{"formula": "Li3Cr2NiO6", "sg": "#12", "xc": "r2SCAN", "net magnetic moment μ [μB per atom]": 0.58}
{"formula": "HfVO4", "sg": "#7", "case": "under biaxial strain of -3% in the (001) plane", "xc": "PBEsol", "net magnetic moment μ [μB per atom]": 0.17}
{"formula": "Fe2CoNi", "sg": "#123", "case": "[100] axis strained by -2.25%, remaining dimensions unchanged", "xc": "rev-vdW-DF2", "net magnetic moment μ [μB per atom]": 1.65}
{"formula": "FeCo3", "sg": "#25", "case": "under biaxial strain of -1% in the (001) plane", "xc": "PBEsol", "net magnetic moment μ [μB per atom]": 1.73}
{"formula": "CuO2", "sg": "Fd-3m", "xc": "PBEsol", "net magnetic moment μ [μB per atom]": 0.00}
{"formula": "VPt3Se8", "sg": "#10", "xc": "LDA", "net magnetic moment μ [μB per atom]": 0.12}
{"formula": "Cu2BaGeO4", "sg": "#164", "xc": "HSE03", "net magnetic moment μ [μB per atom]": 0.10}
{"formula": "Fe8Co5Pd3", "sg": "Cmm2", "case": "-1.5% biaxial strain in the (001) plane", "xc": "PBE", "net magnetic moment μ [μB per atom]": 1.98}
{"formula": "ZrVO4", "sg": "#26", "xc": "HSEsol", "net magnetic moment μ [μB per atom]": 0.17}
{"formula": "Sr3Co2O5Cl2", "sg": "#139", "case": "under biaxial strain of +2% in the (001) plane", "xc": "PBEsol", "remark": "doubtful", "net magnetic moment μ [μB per atom]": 0.33}
{"formula": "Co", "sg": "#225", "xc": "LDA", "net magnetic moment μ [μB per atom]": 1.61, "measured": "saturation moment per atom 1.7 μB (fcc, bulk phase value)"}
{"formula": "FeCo2Pd", "sg": "#25", "xc": "PBE", "net magnetic moment μ [μB per atom]": 1.59}
{"formula": "CrOsHgZn", "sg": "#99", "case": "at 8 GPa", "xc": "PBEsol", "net magnetic moment μ [μB per atom]": 0.76}
{"formula": "VSnSe4", "case": "freestanding sheet", "xc": "revPBE", "net magnetic moment μ [μB per atom]": 0.14}
{"formula": "Cr2SbTe2", "sg": "#194", "xc": "r2SCAN", "net magnetic moment μ [μB per atom]": 1.11}
{"formula": "CoPt2Cu", "sg": "#47", "xc": "PBEsol", "net magnetic moment μ [μB per atom]": 0.67}